First-principles data

Li2Rh3B2 (space group Pbam)
functional: r2SCAN
electronic density of states at the Fermi level N(E_F): 0.16 per eV per atom

BaCu5Ga7 (space group Imm2)
functional: r2SCAN
electronic density of states at the Fermi level N(E_F): 0.27 per eV per atom

Mg6Ir11B5 (space group Pmm2)
functional: r2SCAN
electronic density of states at the Fermi level N(E_F): 0.25 per eV per atom

La3Mg2Au3In (space group Amm2)
functional: r2SCAN
electronic density of states at the Fermi level N(E_F): 0.70 per eV per atom